Calculated properties

NbW2Mn4B4 in I4/mmm, No. 139; DFT-r2SCAN; bulk elastic modulus: 275 GPa
Ra6Bi2O11 in C2/c, No. 15; DFT-r2SCAN; theoretical density: 8.59 g/cm^3; formation energy ΔE_cp relative to the most competing phases: -51 meV/atom; cohesive energy: 4.53 eV per atom